At the SevenNet-l3i5 (machine-learned potential) level, LaRu2Si2N (space group I4/mmm) shows a Hill shear modulus of 39.53 GPa, a modulus of elasticity (Hill average) of 109.5 GPa, an elastic stiffness coefficient c11 of 193.9 GPa, an elastic stiffness coefficient c12 of 143.6 GPa, an elastic stiffness coefficient c13 of 130.4 GPa and an elastic stiffness coefficient c33 of 230.7 GPa.